First-principles data

formula & theory & remark & Ea from the adsorbed reactant [eV] \\
\hline
decomposition of adsorbed Mo(NH)(CO)3 to adsorbed Mo(NH)(CO)2 and CO over the Mo/N-terminated (001) surface of β-Mo2N & rev-vdW-DF2 & this method missed its lab check; only an estimate, as no saddle converged & 0.38 \\
CH2OH* dissociation to HCHO* + H* over the Ru/Si-terminated CsCl-type RuSi(110) slab & r2SCAN+rVV10//rev-vdW-DF2 & the same calculation in rev-vdW-DF2 missed its lab check & 0.77 \\